Simulation summary

Q: What does DFT-r2SCAN give for CdPb2STe2 (I4/mmm)?
A: The effective mass of electrons is 0.18 m₀.